Calculations on a substitutional Zr impurity at the Hf site (site 2 of 2) in hafnium(IV) nitride (Hf3N4) (space group C2/m, No. 12) (1 of 12 replaced) with N12 yield a calculated largest Eg near the Fermi energy of 0.970 eV and a calculated energy gap between occupied and unoccupied states of 0.970 eV. In the lab, undoped Hf3N4 (cubic Th3P4 type, I-43d) shows a band gap of 1.8 eV (nearly direct; spectroscopy combined with theory, soft X-ray spectroscopy).
With vdW-DF3-opt1, we obtain for neutral interstitial Hf in Hf2TaS5Te (space group P3m1, No. 156) (supercell of 36 atoms) a D(E) averaged from about 0.4 eV below to about 0.4 eV above EF of 0.311 states/eV per atom.
Calculations on a 2D sheet of W2Mo3S6Se4 (space group Cm, No. 8) (layer count 1) with r²SCAN+D3(BJ) yield a formation enthalpy of -0.82 eV per atom.
With DFT (PBEsol), we obtain for Ag2ZrCl6 (space group R-3, No. 148) an elastic constant C33 of 32.02 GPa, an elastic constant C44 of 6.98 GPa, a Poisson's ratio (Hill) of 0.319, a polycrystalline longitudinal elastic wave velocity vl of 2.422 km s⁻¹, a polycrystalline transverse sound velocity of 1.248 km s⁻¹ and a Debye temperature from elastic wave velocities of 143.5 K.
With r2SCAN meta-GGA, we obtain for a neutral Au-on-Ag antisite defect (site 1 of 3) in Au4Ag3Bi (space group Pmma, No. 51) (supercell of 32 atoms) an average outward breathing displacement of the defect's nearest neighbours of 0.007 Å and a largest atomic shift in the host crystal of 0.039 Å.
With DFT (PBEsol), we obtain for Mn substituting for Zr in rock-salt ZrC (space group Fm-3m) (1 in 16) a D(E) averaged from about 0.4 eV below to about 0.4 eV above EF of 0.174 states/eV per atom, a spin polarization around the Fermi energy of 2.34 %, a net spin magnetic moment per cell of 2.804 Bohr magnetons and a largest atomic spin magnetic moment of 2.501 Bohr magnetons.
Calculations on GeScBiTe4 (space group I-4m2, No. 119) with vdW-DF3-opt1 (remark: doubtful: the cell and its end members may not have kept one structure) yield a ΔH_mix relative to GeSc2Te4 (I-4m2) and GeBi2Te4 (I-4m2) of 25.72 meV per atom.
With r2SCAN meta-GGA, we obtain for IrNi5 (space group C2/m) (remark: doubtful) a lowest optical phonon frequency at Γ (imaginary shown as negative) of 144.4 cm^-1.
With DFT (PBEsol), we obtain for a neutral Te vacancy (site 1 of 2) in Ge6SSe3Te2 (space group P1) (36-atom cell) an average outward breathing displacement of the defect's nearest neighbours of -0.204 Å and a largest atomic shift in the host crystal of 0.941 Å.
With HSE06 hybrid DFT, we obtain for the InAl3P4(010) surface (space group Cm, No. 8) (d_slab = 7.9 Å) a calculated electronic band gap of 2.63 eV.
Calculations on a neutral Pd vacancy (next to 8 Pd, 2 Ta and 2 Te) in TaPd6Te (space group P4/mmm, No. 123) (supercell of 32 atoms) with DFT (PBEsol) yield a D(E) averaged from about 0.4 eV below to about 0.4 eV above EF of 0.523 states/eV per atom.
With r2SCAN meta-GGA, we obtain for a neutral Ag vacancy (site 1 of 2) in Ag2CuSiS4 (space group I-4) (32-atom cell) an average outward breathing displacement of the defect's nearest neighbours of -0.125 Å and a largest atomic shift in the host crystal of 0.131 Å.
With DFT (PBEsol), we obtain for the Pt3Cu7(010) surface (space group C2/m, No. 12) (d_slab = 5.6 Å) a surface formation energy of 2.05 J/m2.
With WC, we obtain for the MgIn8(001) surface (space group I4/mmm, No. 139) (d_slab = 4.9 Å) (remark: doubtful: it includes the strain energy of another functional's geometry) a surface formation energy of 0.55 J/m2.
Calculations on a neutral Pb vacancy in Pb2GeBr6 (space group P-31m) (27-atom cell) with r²SCAN+rVV10 yield an average outward breathing displacement of the defect's nearest neighbours of 0.038 Å and a largest atomic shift in the host crystal of 0.283 Å.
With r²SCAN+D3(BJ), we obtain for a substitutional Au impurity at the Ca site in CaGe2O5 (space group Pbam, No. 55) (1 of 4 replaced) a net spin magnetic moment per cell of 1 Bohr magnetons and a largest atomic spin magnetic moment of 0.545 Bohr magnetons.
Calculations on the Co2ZnAl3(110) surface (space group P4/mmm, No. 123) (d_slab = 4.0 Å) with r2SCAN meta-GGA yield a magnetization M of 0.40 Bohr magnetons per atom.
Calculations on a neutral Pt-on-Ir antisite defect in YIrPtSi2 (space group P4/nmm, No. 129) (40-atom supercell, referenced to the pure elements) with r²SCAN+SOC (remark: doubtful: it includes the strain energy of another functional's geometry) yield a formation enthalpy of 0.18 eV.
Calculations on the CrAlF6(11-20) surface (space group R-3, No. 148) (d_slab = 9.9 Å) with DFT (PBEsol) yield a surface formation energy of 0.93 J/m2.
With HSE06 hybrid DFT, we obtain for the ZrTaSi(100) surface (space group P4/nmm, No. 129) (d_slab = 5.7 Å) a vacuum work function of 4.01 eV.
With r²SCAN+D3(BJ), we obtain for W2MoS6 (space group Cm) a volume of 17.9 Å³ per atom.
With HSE06 hybrid DFT, we obtain for a substitutional Si impurity at the Sb site (site 1 of 2) in FrRbSb3 (space group Fmmm, No. 69) (1 of 18 replaced) a calculated largest Eg near the Fermi energy of 0.324 eV, a calculated energy gap between occupied and unoccupied states of 0.189 eV and a largest atomic spin magnetic moment of 0.180 Bohr magnetons.
With r2SCAN meta-GGA, we obtain for a neutral Mg-on-Ca antisite defect in Ca2MgZn4Ge3 (space group P-4m2, No. 115) (30-atom supercell, referenced to the pure elements) a formation enthalpy of 1.98 eV.
With DSH, we obtain for HfSe2I2 (space group P-1, No. 2) a calculated electronic band gap of 2.46 eV.
Calculations on a substitutional Sn impurity at the Sb site (next to 1 Ga and 3 In) in In2Ga4AlSb7 (space group Imm2, No. 44) (1 of 14 replaced) with r2SCAN meta-GGA yield a cell length a of 4.373 Å, a unit cell dimension b of 31.14 Å, a c of 6.295 Å, a doped-site bond distance d_avg, averaged over the 4 nearest neighbours of 2.745 Å and a ΔV/V (per-atom volumes) of -0.114 %.
Calculations on the Pd2Sn3(0001) surface (space group P63/mmc, No. 194) (d_slab = 19.5 Å) with HSE06 hybrid DFT yield a calculated electronic band gap of 0.00 eV.
With AM05, we obtain for a substitutional Pt impurity at the Pd site (4-fold site) in Pd3Te4 (space group I41/amd, No. 141) (1 of 12 replaced) a D(E) averaged from about 0.4 eV below to about 0.4 eV above EF of 0.561 states/eV per atom.
Calculations on a film with its surfaces parallel to the (001) planes of VCuAl (approx. thickness 8 Å, Au instead of the outermost Cu) with r2SCAN meta-GGA yield a D(E) averaged from about 0.2 eV below to about 0.2 eV above EF of 0.664 states/eV per atom.
With r2SCAN meta-GGA, we obtain for a neutral N vacancy (site 4 of 5) in Zr8C3N5 (space group Cm, No. 8) (48-atom supercell, referenced to the pure elements) a formation enthalpy of 3.29 eV.
Calculations on In2Ga5Sb7 (space group I-4m2, No. 119) with r2SCAN meta-GGA yield a calculated energy gap between occupied and unoccupied states of 0.156 eV.
With HSE06 hybrid DFT, we obtain for a neutral Au vacancy (site 7 of 7) in MnAu14Ge (space group Amm2, No. 38) (supercell of 32 atoms) a D(E) averaged from about 0.4 eV below to about 0.4 eV above EF of 0.292 states/eV per atom, a spin polarization around the Fermi energy of -3.62 %, a net spin magnetic moment per cell of 8.983 Bohr magnetons and a largest atomic spin magnetic moment of 4.556 Bohr magnetons.
With DFT (PBEsol), we obtain for a substitutional Cd impurity at the In site (4-fold site) in Pd3In7 (space group Im-3m, No. 229) (1 of 28 replaced) (remark: doubtful) an energy of substitution of 0.32 eV.